Calculated properties

* SnTlCl3 in R-3, No. 148, Tl_Sn (q = 0) defect, 30-atom simulation cell: DFT (LDA) (remark: doubtful: the moment doesn't fit the electron count, so bands are partly filled on this k-mesh) net spin magnetic moment per cell 0.778 μ_B, largest on-site spin moment 0.276 μ_B
* La6As2P3Se in P-1, Sn substituting for As, 1 in 6: PET-OMAD-S (machine-learned potential) substitution energy 2.0 eV
* InZrSc in P63/mmc, No. 194: DFT-PBEsol formation energy from the elements -0.4 eV atom⁻¹
* stannite ZnCu2GeS4, Ti_Zn defect, site fraction 1/5: DFT-r2SCAN calculated widest band gap in the vicinity of the Fermi level 0.509 eV, calculated ε(lowest unoccupied) − ε(highest occupied) 0.257 eV; vs observed: undoped ZnCu2GeS4 (stannite, I-42m): band gap 2.25 eV (300 K, direct)
* PtHf3S4Te4 in P2/m, No. 10, isolated sheet, 2L: r²SCAN+D3(BJ) work function Φ 5.0 eV
* (100) InRh2Pu2 surface in P4/mbm, No. 127, 11.1-Å-thick slab: DFT-HSE06 N(E) within ~0.2 eV of EF 0.473 states/eV per atom, near-EF spin polarization 9.26 %, largest on-site spin moment 4.840 μ_B
* LiNa3B4C4 in P-6m2, No. 187: DFT-PBEsol Hill-averaged shear modulus GH 110.0 GPa, Hill Young's modulus EH 262.6 GPa, elastic constant C11 523.2 GPa, elastic constant C12 78.02 GPa, elastic constant C13 2.95 GPa, elastic constant C33 215.5 GPa
* Al3Ga5N7P in P3m1, No. 156, In_Ga defect (site 3 of 5), site fraction 1/15: PET-OMAD-S (machine-learned potential) substitution energy 1.4 eV
* AuNi4Yb in F-43m, No. 216, V_Yb (q = 0) defect, 24-atom simulation cell: DFT-PBEsol mean outward relaxation of the nearest neighbours around the defect -0.054 Å, maximum displacement of a host atom from its unrelaxed position 0.126 Å
* HfSiC2 in P63mc: DFT-r2SCAN calculated widest band gap in the vicinity of the Fermi level 1.271 eV, calculated ε(lowest unoccupied) − ε(highest occupied) 1.271 eV
* NpAs2 in P4/nmm, No. 129, V_Np (q = 0) defect, 24-atom simulation cell: DFT-HSE06 (remark: doubtful) net spin magnetic moment per cell 20.5 μ_B
* Al2BaS4, slab cut parallel to the (100) plane, approximately 8 Å thick, indexed in the ordered unit cell, with Se on the outermost S sites: HISS electron affinity 2.6 eV
* H2MoO3Cl2 in Pmn21, Ta substituting for Mo, 1 in 4: DFT-HSE06 calculated ε(lowest unoccupied) − ε(highest occupied) 1.904 eV, net spin magnetic moment per cell 1 μ_B, largest on-site spin moment 0.686 μ_B
* Ca5SrS6 in C2/m, No. 12: DFT-HSE06 minimum nearest-neighbour distance 2.815 Å
* (11-20) Zn3Sr surface in R-3m, No. 166, 4.3-Å-thick slab: DFT-r2SCAN mean nearest-neighbor separation 2.699 Å, film thickness t from the outermost nuclear positions 2.230 Å, minimum nearest-neighbour distance 2.546 Å
* (100) InPtMg surface in I4mm, No. 107, 15.6-Å-thick slab: DFT-PBEsol N(E) within ~0.2 eV of EF 0.274 states/eV per atom
* Ti2CoGe2 in P4/mbm, No. 127: DFT-PBEsol volume per atom 14 Å^3/atom
* MgCN2 in R-3m, (10-10) surface, 4.7 Å film: r²SCAN+rVV10 ionisation energy 3.8 eV
* (001) TaGaO4 surface in C2/m, No. 12, 6.4-Å-thick slab: DFT-HSE06 electron affinity 2.4 eV
* (110) Bi3Pt2Mg8 surface in Cmmm, No. 65, 15.3-Å-thick slab: DFT-HSE06 work function Φ 3.4 eV
* PdBaI4O12 in P1, No. 1, Sn_I defect (site 3 of 4), doped with 25% tin: PBEsol+SOC net spin magnetic moment per cell 0.992 μ_B, largest on-site spin moment 0.433 μ_B, highest atom-resolved orbital moment mL in absolute value 0.131 μ_B
* (100) Pt3Ti3Ge2Si surface in Imm2, No. 44, 8.3-Å-thick slab: DFT-HSE06 ionisation energy 4.4 eV
* rock salt SnSe in Fm-3m, No. 225, Ta_Sn defect, site fraction 1/16: MS1 (remark: doubtful: it includes the strain energy of another functional's geometry) substitution energy 2.0 eV
* Y2VO5 in C2/c, Fe substituting for V, 1 in 4: HISS calculated widest band gap in the vicinity of the Fermi level 3.418 eV, calculated ε(lowest unoccupied) − ε(highest occupied) 3.418 eV, net spin magnetic moment per cell 7 μ_B, largest on-site spin moment 3.983 μ_B
* InGa4P4As in Imm2, Mg substituting for Ga (site 3 of 4), 1 in 12: r²SCAN+SOC (remark: doubtful: it includes the strain energy of another functional's geometry) substitution energy 0.6 eV
* YZn2Ga2 in P4/nmm: SevenNet-0 (machine-learned potential) elastic constant C44 12.34 GPa, ν (Hill average) 0.426, speed of sound (longitudinal, polycrystalline) 3.727 km s⁻¹, polycrystalline transverse sound velocity 1.340 km s⁻¹, ΘD (elastic) 171.2 K
* Mo5S7SeTe2, I_Te defect (site 2 of 2) in a sheet, doped with 16.7% iodine: HISS (remark: doubtful) ionisation energy 5.3 eV
* ScAlN2 in Cm, neutral N vacancy (site 1 of 6), 36-atom cell, from the pure elements: PET-MAD-S 1.6 (machine-learned potential) E_form 4.4 eV
* Bi5SbSe3Te6 in Cm, No. 8: HSE12 calculated minimum direct energy gap 0.812 eV, hole effective mass (harmonic mean over directions) 0.245 mₑ
* Al3CoTa2 in R-3m, No. 166, V_Ta (q = 0) defect, 24-atom simulation cell: N12 N(E) within ~0.4 eV of EF 0.759 states/eV per atom
* Ta3Au2 in I4/mmm, (001) surface, 22.8 Å film: DFT-r2SCAN N(E) within ~0.2 eV of EF 0.690 states/eV per atom
* (10-10) AlMn2O6 surface in P-31m, No. 162, 12.2-Å-thick slab: DFT-r2SCAN work function Φ 6.4 eV